According to r2SCAN+rVV10, Ti(NMe2)4 adsorbed on bare AlN(10-10) (coverage 0.59 per nm², intact) (remark: partly dissociated, with a bond stretched by over 18%) has a net Bader charge of the adsorbate of -0.37 e and an adsorption-induced vacuum level shift of -0.90 eV.

According to r2SCAN+rVV10, Ti(OEt)4 adsorbed on bare Cu(111) (coverage 0.67 per nm², intact) has a net Bader charge of the adsorbate of -0.09 e and a ΔΦ_ads of -1.76 eV.